the reaction HI* → H* + I* on Al/Cu-terminated θ-CuAl2(101) was studied in r2SCAN+rVV10//rev-vdW-DF2 (remark: not checked against measurements), where its reaction energy E$_{rxn}$, non-interacting separate adsorbates equals -2.04 eV.
Within r2SCAN on r2SCAN+rVV10 geometries, the reaction Si-Si + HBr → Si-Br + H-Si of one molecule with one Si-Si bond in Si$_{40}$O$_{70}$ model of amorphous SiOₓ with x = 1.75 (for a typical Si–Si bond of 2.32 Å, with 3 O and 1 Si neighbors on the attacked atom and 2 O and 2 Si on the leaving atom, whose other bonds make angles of 106°, 106° and 117° with this bond) (remark: the same calculation in r2SCAN+rVV10 missed its lab check on reaction energies; the glass is a bond-switching model; other bonds change too) is found to have an E(product) − E(empty glass) − E(free molecule) of 2.43 eV.
Within optB88-vdW//rev-vdW-DF2, the step H$_{2}$O* + Cl* -> HCl* + OH* over Ni/Si-terminated NiSi(010), axes b < a < c (remark: not checked against measurements) is found to have a reaction energy E$_{rxn}$, non-interacting separate adsorbates of 0.45 eV.
the decomposition of surface-bound CH$_{2}$C(O)CHCO to surface-bound CHC(O)CHCO and hydrogen adatom on Rh(100) was studied in optB88-vdW//rev-vdW-DF2 (remark: not checked against measurements), where its reaction energy E$_{rxn}$, non-interacting separate adsorbates equals 0.45 eV.
The etch step H(g) → H (on its neighbour Si), with the surface's Ge-Si parted (the first reaction of H• near the Ge-Si back bond of (*Si)2GeH2; once the site has reacted with 1 H2) on H-terminated Si$_{0.5}$Ge$_{0.5}$(100)-(2×1) surface with one H per dimer atom (near the site: one Si atom starts bonded to Si at 2.36, Ge at 2.38, Ge at 2.39, Ge at 2.40 Å, 1.22 nm² cell) was studied in r2SCAN+rVV10 (remark: not checked against measurements; one random arrangement of the alloy), where its reaction energy from the separated reactants to the product equals -1.02 eV.
Within rev-vdW-DF2, the reaction C2H2* → CHC* + H* on Si-terminated ZrSi2(021) (axes c < a < b) (remark: not checked against measurements) is found to have a reaction energy E$_{rxn}$, non-interacting separate adsorbates of 0.20 eV.
the reaction NO* → N* + O* on Al-terminated Ni2Al3(10-11) was studied in RPBE//rev-vdW-DF2 (remark: not checked against measurements), where its reaction energy E$_{rxn}$, non-interacting separate adsorbates equals -3.43 eV.
Within r2SCAN+rVV10//rev-vdW-DF2, H loss from cyclo[CH$_{2}$CH$_{2}$CHCHCH$_{2}$CHCHCH]* to the surface, giving cyclo[CCH$_{2}$CH$_{2}$CHCHCHCH$_{2}$CH]* + H*, on Ir(100) (remark: not checked against measurements) is found to have a reaction energy E$_{rxn}$, non-interacting separate adsorbates of -0.22 eV.